## amorphous InGaZnO4 (cooled at 3 K/ps), O atom (bonded to 2 In and 1 Ga at 1.84 to 2.15 Å), defect-free, quenched sample 3
LAK on r2SCAN geometries results
remark: such values missed their lab check; a learned potential made the glass
NQCC C_Q for ¹⁷O: 4.92 MHz